Q: What does DD-RSH-CAM give for O_{N} in ordered In0.125Al0.875N (Cm, #8) (ordered alloy, 4b site with 3 Al and 1 In nearest neighbors at an average distance of 1.92 Å) (remark: a lower state may be missing; a charge may not be stable; this method missed its lab check)?
A: The (1+/0) defect level above the top of the valence band is 4.74 eV, the (1+/0) defect level below the bottom of the conduction band is 0.48 eV, the (0/1−) defect level above the top of the valence band is 4.85 eV and the (0/1−) defect level below the bottom of the conduction band is 0.37 eV.

Q: What does r2SCAN-D4//PBE0-D3(BJ) give for the gas-phase reaction AlCl2(NEtMe) → AlCl2(NHMe) + C2H4 (remark: not checked against measurements)?
A: The reaction enthalpy at 298 K is 80.9 kJ mol⁻¹.

Q: What does optB86b-vdW on r2SCAN geometries give for Zn_{Ti} in Al3Ti (I4/mmm, #139) (remark: not checked against measurements)?
A: The E_sol(Zn), μ_Zn = E_bulk(Zn), μ_Ti = E_bulk(Ti) is 2.32 eV.

Task: estimate the HSE06 on r2SCAN geometries result for an In atom (bonded to 5 O; 3.16 Å from the defect) at interstitial H (charge -1; as H on metal; nearest metals Zn at 1.8 Å, In at 1.9 Å, Zn at 3.0 Å, Zn at 3.1 Å and In at 3.2 Å) in amorphous In-Ga-Zn oxide (In:Ga:Zn = 4:2:3) (remark: such values missed their lab check, which had only other elements; a learned potential made the glass; usually not the lowest form at this charge).
Answer: ¹¹⁵In C_Q -238 MHz

Q: What does r2SCAN give for migration of the C_{O}–V_{O} pair in HfO2 (Pca2_1, #29) (path: the lowest for long-range travel along one line, charge 0) (remark: not checked against measurements)?
A: The activation barrier for hopping is 1.50 eV.

Q: What does r2SCAN give for off-center C on Al's site in Ni2Al3 (P-3m1) (the 2d Al site) (remark: not checked against measurements)?
A: The formation energy above that of the most favorable C site, at the Ni-rich extreme where the formation energy of a native defect falls to zero is 1.25 eV, the formation energy above that of the most favorable C site, at the Al-rich extreme where the formation energy of a native defect falls to zero is 2.55 eV and the formation energy relative to the most stable C site, at the midpoint of the chemical potential range is 1.74 eV.

Task: estimate the DD-r2SCAN result for the (H_{i}–C_{Si}) defect complex in β-Si3N4 (P6_3/m, #176) (net spin moment: 1 μB for charge 0, 0 μB for charge -1, metastable defect configuration for charge -1) (remark: one charge is never the lowest (negative U); it has rearranged away from the named sites).
Answer: mass-weighted structural difference ΔQ = (Σ mi ΔR_i²)^½ between charge states 0 and -1 1.48 amu^½ Å and ΔR_max between charge states 0 and -1 0.36 Å

Task: estimate the PBE0-D3(BJ)/SMD//B3LYP-D4 result for Si–N bond cleavage in the silicon nitride cluster model Si(NH2)2F-NHSiH3 by HF with H3PO4 in aqueous solution (3 additional explicit water molecules, 1 M preassociated etchant, associative pathway) (remark: this method missed its lab check; probably overstates the barrier, as another protonated group would leave first; ωB97M-V's Si-N barriers are far below those from measured etch rates).
Answer: Gibbs free energy barrier at 25 °C (largest rise from the reactants or any preceding minimum) 39.8 kJ mol⁻¹ and lg(k/s⁻¹) per bond from Eyring theory at 25 °C and c(preassociated etchant) = 1 mol/L 5.8

Task: estimate the ωB97M-V//ωB97X-D3(BJ) result for the gas-phase dissociative electron attachment e⁻ + CClI2 → CClI + I⁻ (remark: not checked against measurements).
Answer: thermochemical threshold Eth(0 K) -1.21 eV

Task: estimate the r2SCAN + defect scattering theory result for O_{i} in CoSi2 (Fm-3m, #225) (remark: not checked against measurements).
Answer: residual resistivity per atomic percent in the dilute limit 8.16 μΩ cm per at.%

Task: estimate the r2SCAN molecular dynamics result for one impact of a neutral 25 eV Ar atom on amorphous SiO2 with 1.4 free OH per nm² (incident along the normal, on a line that passes 1.52 Å from O 3.6 Å below the top and 1.12 Å from O 6.3 Å below the top, slab at 0 K, depths below the host's highest atom, negative above it) (remark: the total energy wasn't well conserved; one trajectory, not a mean; a learned potential made the glass).
Answer: ΔPE at 37.5 fs 4.30 eV, ΔPE at 44.3 fs 3.00 eV, ΔPE at 67.5 fs 15.09 eV, ΔPE at 129 fs 9.51 eV, ΔPE at 250.5 fs 6.06 eV and ΔPE at 372 fs 4.20 eV

Task: estimate the ωB97M-V//ωB97X-D3(BJ) result for the gas-phase dissociative electron attachment e⁻ + HfS → Hf + S⁻ (remark: not checked against measurements; includes a large, rough spin-orbit shift; an atom's spin-orbit lowering may be too small).
Answer: thermochemical threshold Eth(0 K) 3.75 eV

Q: What does B2GP-PLYP-D3(BJ)//ωB97X-D3(BJ) give for gaseous LuMe2 (name: dimethyllutetium) (remark: not checked against measurements)?
A: The vertical ionisation energy (VIE) is 6.00 eV, the adiabatic ionisation energy is 5.94 eV, the vertical electron affinity is 0.87 eV, the adiabatic electron affinity (AEA) is 0.94 eV and the VDE of the anion is 0.93 eV.

Task: estimate the r2SCAN+rVV10 result for boron adatom on a free-standing trigonal-prismatic (2H) MoS2 monolayer (remark: the same atoms are lower as another defect; not checked against measurements).
Answer: binding energy of the free neutral atom to the sheet (positive if bound) 2.82 eV

Q: What does r2SCAN ΔSCF on r2SCAN+rVV10 geometries give for a surface Si atom (bonded to H and 2 Si, and to F of the adsorbate; 0.1 Å above the adsorbate-free surface's top heavy atom; one of 2 alike) beside reacted XeF2 (split into Xe (with no bond to the surface) and 2 × F (on Si)) on Si(100)-(2×1) with two H atoms per dimer, one at each end (θ = 0.85 nm⁻²) (remark: its lab check passed, but had no case like this; other products may be lower)?
A: The Si 2p3/2 binding energy (referenced to the vacuum level of the adsorbate-free surface, calibrated to one measured line) is 105.23 eV, the binding energy offset of the silicon 2p3/2 photoemission peak from the substrate's own peak is 1.38 eV, the Si 2p3/2 initial-state shift vs. the substrate line is 0.65 eV and the final-state (screening) contribution to the Si 2p3/2 binding energy shift from the substrate line is 0.73 eV.

Task: estimate the LAK on r2SCAN geometries result for P42/mnm SnO2 containing 8.6×10²⁰ Ti atoms/cm³ in place of 3.12% of the Sn atoms (non-SOC calculation, ordered array of neutral impurities, host at its undoped r2SCAN lattice constants) (remark: not checked against measurements).
Answer: mean energy of the third-lowest Ti d level in the conduction band (above the valence band edge) 5.51 eV, bottom of the third-lowest Ti d level in the conduction band (above the valence band edge) 5.04 eV, top of the third-lowest Ti d level in the conduction band (above the valence band edge) 5.67 eV, filling of the third-lowest Ti d level in the conduction band 0.0 % and share on Ti of the third-lowest Ti d level in the conduction band 38 %

Task: estimate the HSE06-D3(BJ)//r2SCAN+rVV10 result for the reaction Hf(NH3)2* + 4 F* → HfF4(NH3)2(g) at the added Hf atom (originally bonded to 6 F) on HfF4 (100) with one HfF4 unit added (1.52 nm² surface cell) (remark: not checked against measurements).
Answer: etch product desorption energy 2.92 eV

Q: What does HSE06 give for Al,Ta-codoped polar orthorhombic HfO2 (Pca2₁) with 6.25% Al and 6.25% Ta on the cation sites (relaxed lattice parameters and positions (zero stress), one Hf28Al2Ta2O64 SQS, no configurational averaging) (remark: not checked against measurements)?
A: The isotropic aggregate bulk modulus, (KV + KR)/2 is 188 GPa and the polycrystalline shear modulus in the Hill approximation is 105 GPa.

Task: estimate the r2SCAN result for a Ga atom (neighbours O at 1.93, 1.94, 1.99 and 2.09 Å; nearest metal Zn at 2.90 Å; 1.97 Å from the defect) with the most spin in its sphere at an O vacancy (charge +1; the missing O was bonded to 1 In, 1 Ga and 1 Zn; nearest metals Ga at 2.0 Å, Zn at 2.0 Å, In at 2.9 Å, Ga at 3.1 Å and Ga at 3.2 Å) in amorphous In-Ga-Zn oxide (In:Ga:Zn = 1:2:1) (remark: a learned potential made the glass; this form is never the stable one in HSE06).
Answer: l = 0 component of the spin population in the atom's PAW augmentation sphere 0.093 electrons, p-projected spin density integrated over the atomic PAW sphere 0.101 electrons and spin-up minus spin-down d occupation in the atom's PAW sphere 0.008 electrons

Q: What does PBEsol + Boltzmann transport give for a (110) face of RhAl in the CsCl structure carrying 0.75 monolayer of its constituent atoms distributed randomly over lattice sites (mean of 2 realizations, slab cross-section 100 Å²) (remark: the same calculation in r2SCAN missed its lab check on pure metals; a wider cell would probably scatter more)?
A: The complement of the specularity parameter, 1 - p (0 for specular scattering) is 0.599, the current-direction-averaged slope of film resistivity versus inverse thickness per surface, thick-film limit is 16.60 μΩ cm nm, the dρ/d(1/t) per surface in the thick-film limit, J ∥ [001] is 21.35 μΩ cm nm and the dρ/d(1/t) per surface in the thick-film limit, J ∥ [1-10] is 11.85 μΩ cm nm.

Task: estimate the HSE06 result for an extra hydrogen atom in an interstitial position near the boundary between HfO2/SiO2 and the (001) face of Si0.5Ge0.5 strained to match silicon (6.7 Å into the Si0.5Ge0.5 from interface 1, the upper (001) face of Si0.5Ge0.5 against SiO2, bonded to 1 Ge + 1 Si at charge +1, bonded to 1 Si at charge -1) (remark: one site in one model; shallow levels aren't counted; includes a wider rearrangement of the stack; its depth differs with its charge).
Answer: thermodynamically stable charge state for EF at the Si0.5Ge0.5 valence band maximum 1 e and lowest-energy charge state with the Fermi level at the Si0.5Ge0.5 CBM -1 e

Task: estimate the binary-encounter-Bethe (BEB) theory on Hartree-Fock orbitals with an ωB97M-V threshold result for gaseous Ni(CO)(PH3) (name: carbonyl(phosphine)nickel) (remark: not checked against measurements; its ionization threshold is unsure; Hartree-Fock's electronic state may differ from DFT's).
Answer: total EI cross section (8 eV) 0.123 Å², total EI cross section (10 eV) 0.350 Å², total EI cross section (12 eV) 0.777 Å², total EI cross section (15 eV) 1.61 Å², total EI cross section (20 eV) 3.61 Å² and total EI cross section (30 eV) 6.81 Å²

Q: What does r2SCAN+rVV10//rev-vdW-DF2 give for the reaction Ru(dmbd)(CO)3(g) + 6 NH3(g) → Ru(s) + 6 HCN(g) + 3 CO(g) + 11 H2(g) (dmbd: 2,3-dimethylbutadiene) (remark: this method missed its lab check, putting depositions too far uphill)?
A: The electronic energy of reaction is 18.08 eV, the reaction Gibbs energy at 200 °C with all gaseous species at partial pressures of 1 bar is 7.07 eV, the reaction Gibbs energy at 300 °C with all gaseous species at partial pressures of 1 bar is 5.34 eV and the reaction Gibbs energy at 400 °C with all gaseous species at partial pressures of 1 bar is 3.58 eV.

Task: estimate the r2SCAN result for an O atom (bonded to 1 In, 1 Ga and 1 Zn; 3.91 Å from the defect) at an O vacancy holding one H (charge -1; as H on metal; the missing O was bonded to 1 In, 2 Ga and 1 Zn; nearest metals Ga at 1.9 Å, Ga at 2.2 Å, In at 2.3 Å, Ga at 2.9 Å and Zn at 3.0 Å) in amorphous InGaZnO4 of low density (4.75 g/cm³) (remark: such values missed their lab check; a learned potential made the glass; metals trap two of the electrons, and in HSE06 such forms are almost never as stable as charge +1).
Answer: electric quadrupole coupling constant C_Q of the O-17 nucleus 6.26 MHz and EFG asymmetry parameter η 0.23